Compound; Symmetry; Case; Method; Remark; Volume [Å3/atom]
Ir4Rh4Zn4MgAl3; #111; -; r2SCAN meta-GGA; -; 13
Ag2GeSiTe4; Ama2; -; DFT (PBEsol); -; 31
ordered GeS0.5Se0.5; #31; -0.8% biaxial strain in the (010) plane; r2SCAN+rVV10; -; 22
ordered Cd0.5Zn0.5Te; #156; -; Stillinger-Weber (force field); -; 31
K2Te5; C2/m; -; DFT (PBEsol); -; 36
ZrSiC2; #156; -; r2SCAN meta-GGA; -; 13
GaAl4N2As3; #119; -; PBEsol+D3(BJ); -; 17
Ca3TaO6; #12; +1.5% biaxial strain in the (100) plane; r2SCAN meta-GGA; -; 14
Al4Bi3Sb; #107; -; MS-B86bl; doubtful: it relaxed to a cell whose proportions differ from the given one's by over 8%; 30
La4PtO8; #65; at 6 GPa; HSE06 hybrid DFT; -; 14
Na2Li2MgZnTe4; Cm; +3.6% uniaxial strain along [010]; PET-OMAD-S (machine-learned potential); -; 27
Au2CuAlTe4; #39; -; PET-OMat-S (machine-learned potential); -; 29
Zr5Al3; #140; -1.5% uniaxial strain along [001]; r2SCAN meta-GGA; -; 20
ordered MgS0.5Te0.5; #1; -; HSE06 hybrid DFT; -; 28
Pd5AuBi4; Immm; at 4 GPa; DFT (PBEsol); -; 20
ZnInF6; #148; +2.4% uniaxial strain along [0001]; DFT (PBEsol); -; 13